DFT results

At the r2SCAN level, Ba2MnAlO5 [Imma, No. 74] shows a largest on-site spin moment of 3.850 μB.